DFT results

| Formula | Symmetry | Method | Fermi-level DOS including spin-orbit effects [per eV per atom] |
|---|---|---|---|
| Y$_2$PdSn$_2$ | C2/m | r2SCAN | 0.54 |